Calculated properties

We ran r2SCAN+rVV10//rev-vdW-DF2 on the surface step Cu(CH3CH(CH2)CH3)* → Cu* + CH3CH(CH2)CH3* on the Al/Cu-terminated η2-CuAl(001) surface (axes b < c < a) (remark: the same calculation in rev-vdW-DF2 missed its lab check) and found that its activation energy from the adsorbed reactant is 0.86 eV.

When Ge on Al's site next to Li on Al's site in wurtzite AlN (space group P63mc) (charge -1, atom: Ge with 4 N at 1.82 to 1.90 Å, part of the defect) is calculated with HSE06 ΔSCF on r2SCAN geometries (remark: such values missed their lab check), the ΔEB(Ge 2p) relative to Ge_Al (q = +1) is -1.18 eV.

When the N2 interstitial in amorphous In-Zn oxide with a cation ratio of In:Zn = 1:3 (charge 0, as an N2 molecule, with N bonded to no metal, and N bonded to Zn at 2.27 Å) is calculated with r²SCAN (remark: a learned potential made the glass), the d_N–N is 1.098 angstrom, the wavenumber of the highest harmonic normal mode of the defect in a frozen host is 2326 1/cm and the ⟨q_Bader⟩ of those N atoms is -0.07 e.

We ran HSE06 on r2SCAN geometries on an H atom (of a hydroxyl; nearest O at 0.990 and 1.67 Å; its O has Ga at 1.87 Å (which has 4 O), In at 2.18 Å (5 O)) at interstitial H (charge +1; as a hydroxyl; nearest metals In at 2.5 Å, Ga at 2.5 Å, Zn at 2.9 Å, In at 2.9 Å and In at 3.1 Å) in amorphous indium gallium zinc oxide with an atomic ratio of In:Ga:Zn = 5:1:3 (remark: such values missed their lab check, which had only other elements; a learned potential made the glass; includes a lasting rearrangement of the glass) and found that its quadrupolar coupling C_Q(²H) is 0.221 MHz and its electric field gradient asymmetry parameter is 0.04.

When C in-diffusion at Sc-terminated ScSi(010) (axes c < a < b, 1.7 C atoms/nm², from its most stable site on the surface to that up to 2.15 Å deep) is calculated with RPBE on rescaled rev-vdW-DF2 geometries (remark: not checked against measurements; run without spin, though it may be magnetic), the overall classical barrier height (ZPE excluded) is 0.77 eV.

We ran r2SCAN+rVV10 on the reaction Ta-O + HCl → Ta-Cl + H-O of one molecule with one Ta-O bond in a-Ta2O5 (at one 1.87 Å bond picked as typical, with the attacked Ta bonded to 6 O, and the leaving O to 2 Ta at an angle of 135° to the bond, in the product) (remark: a learned potential made the glass; other bonds change too; the molecule splits at another bond first; the attacked bond doesn't fully break) and found that its interatomic distance from the attacked Ta center to the leaving-group O is 2.04 angstrom, its distance between the attacked Ta and the Cl of the molecule is 2.63 angstrom, its distance between the Cl of the molecule and the transferred H is 2.41 angstrom and its O···H distance (leaving atom to transferred atom) is 1.00 angstrom.

We ran r²SCAN on a Zn atom (neighbours O at 1.86, 1.88 and 1.89 Å; nearest metal Zn at 2.98 Å; 2.13 Å from the defect) at an O vacancy (charge +2; the missing O was bonded to 4 Zn; nearest metals Zn at 1.8 Å, Zn at 2.1 Å, Zn at 2.4 Å, Zn at 2.5 Å and Ga at 3.0 Å) in amorphous ternary oxide containing gallium and zinc in a mole ratio of 1 to 1 (remark: such values missed their lab check; a learned potential made the glass) and found that its nuclear quadrupole coupling constant C_Q of ⁶⁷Zn is 55.2 MHz and its electric field gradient asymmetry parameter is 0.33.

When the reaction Si-O + H2S → Si-SH + H-O of one molecule with one Si-O bond in OSG network (SiCOH) of composition Si22C22O33H66 with as many CH3 groups as silicon atoms (at one 1.62 Å bond picked as typical, with the attacked Si bonded to 3 O and 1 C, and the leaving O to 2 Si at an angle of 148° to the bond, with the molecule beside it, before it reacts) is calculated with r2SCAN+rVV10 (remark: the glass is a bond-switching model), the atoms-in-molecules (AIM) charge on the Si undergoing attack is 3.16 e, the net Bader charge on the departing O is -1.64 e, the q_Bader(S of the molecule) is 0.00 e and the AIM charge on the hydrogen atom being transferred is 0.02 e.

We ran r2SCAN ΔSCF on r2SCAN+rVV10 geometries on a C atom (in C2H5Ga; bonded to 3 H and C) of reacted GaEt3 (split into C2H5Ga (on Pd) and 2 × C2H5 (on Pd)) on pristine palladium (111) substrate (coverage 0.95 per nm²) (remark: not checked against measurements; other products may be lower; a charge-transfer final state, so the main line may lie higher) and found that its ΔBE (C 1s, adsorbate-free surface WF added) vs. C bonded to 3 H and C in TEGa gas is -0.36 eV and its final-state (screening) part of the C 1s shift (relative to C bonded to 3 H and C in gaseous GaEt3, after adding the adsorbate-free surface's work function) is -1.66 eV.

We ran PBE0-D3(BJ)/SMD//B3LYP-D4 with no outer waters and a literature proton hydration energy on the proton dissociation step [Co(C3H4N2)(H2O)5]^3+ <=> [Co(C3H4N2)(OH)(H2O)4]^2+ + H^+ in water (ligand, in any protonation state: imidazole) (remark: the same calculation in ωB97M-V/SMD missed its lab check; the method's mean absolute error on like measurements is 4.1 log units; a species may have a lower form) and found that its negative base-10 logarithm of the acid dissociation constant at 25 °C is -3.1.

When the gas-phase dissociative electron attachment e⁻ + BMe2(Me-amd) → BMe2 + Me-amd⁻ (Me-amd: N,N'-dimethylacetamidinato) is calculated with CCSD(T)//ωB97X-D3(BJ) (remark: not checked against measurements), the 0 K thermochemical limit for the reaction is 3.41 eV.

We ran optB88-vdW//rev-vdW-DF2 on the reaction SiF* → F* + Si* on Co/Si-terminated CoSi2(110) (remark: the same calculation in rev-vdW-DF2 missed its lab check) and found that its activation energy from the adsorbed reactant is 1.28 eV.